r2SCAN+rVV10 predicts that a freestanding Hf₀.₅Zr₀.₅O₂ membrane with (101) faces and 8 cation layers, derived from the polar oIII polymorph (Pca2_1) (polar axis c, Hf and Zr in alternate planes, bare) (remark: not checked against measurements; the k-mesh can miss a band edge) has an ionisation energy (polarization's positive face) of 4.57 eV, an ionisation energy (polarization's negative face) of 6.70 eV, an electron affinity (polarization's positive face) of 1.83 eV, an electron affinity (polarization's negative face) of 3.96 eV and a calculated band gap (counting any surface states) of 2.7 eV.

HSE06 on r2SCAN+rVV10 geometries gives a free-standing (001) film of 2 cation layers cut from polar orthorhombic (Pca21) ZrO2 (polar axis c, in-plane lattice relaxed, with areas as cut, bare, faces named by its polarization as cut) (remark: not checked against measurements; the film left that phase as it relaxed, and what it became depends on the search; the k-mesh can miss a band edge) an ionisation energy (polarization's positive face) of 9.37 eV, an ionisation energy (polarization's negative face) of 9.37 eV, an electron affinity (polarization's positive face) of 3.15 eV, an electron affinity (polarization's negative face) of 3.15 eV and a calculated band gap (counting any surface states) of 6.2 eV.

one-shot HSE06 on r2SCAN+rVV10 orbitals and geometries predicts that a freestanding HfO₂ membrane with (010) faces and 2 cation layers, derived from the polar oIII polymorph (Pca2_1) (polar axis c, with 2 × (O replaced by 2 F) on each face per 26 Å² cell) (remark: not checked against measurements; the film left that phase as it relaxed, and what it became depends on the search; the k-mesh can miss a band edge) has an ionisation energy (mean of both faces) of 8.58 eV, an electron affinity (mean of both faces) of 2.02 eV and a calculated band gap (counting any surface states) of 6.6 eV.